First-principles data

DFT-HSE06 gives the (0001) surface of Mg2PtSn in P63/mmc (16.9 Å film) a theoretical band-gap energy of 0.00 eV.

DFT-HSE06 gives GeSi5 in P21/m a theoretical band-gap energy of 1.10 eV.

DFT-HSE06 gives B<sub>2</sub>Al<sub>3</sub>In<sub>3</sub>Sb<sub>4</sub>As<sub>4</sub> in C2 a theoretical band-gap energy of 0.24 eV.

DFT-PBEsol predicts that a (001)-oriented surface of SrPdP (strontium palladium phosphide) in P2<sub>1</sub>3 (6.4 Å slab) has a theoretical band-gap energy of 0.00 eV.

DFT-r2SCAN gives intermetallic TaTi<sub>4</sub>Pt<sub>3</sub> in Cmmm a theoretical band-gap energy of 0.00 eV.

DFT-HSE06 predicts that a (110)-oriented surface of intermetallic Ti<sub>3</sub>Au<sub>5</sub> in P4/mmm (12.0 Å slab) has a theoretical band-gap energy of 0.00 eV.

DFT-HSE06 gives a (10-10)-oriented surface of intermetallic Y<sub>3</sub>RhGa<sub>3</sub>Sn<sub>2</sub> in P-62m (18.6 Å slab) a theoretical band-gap energy of 0.00 eV.

As measured, bulk La2SnSe5 (phase not stated) has an optical gap of 1.65 eV. DFT-HSE06 gives a (100)-oriented surface of La<sub>2</sub>SnSe<sub>5</sub> (lanthanum tin selenide) in Pbam (4.0 Å slab) a theoretical band-gap energy of 1.54 eV.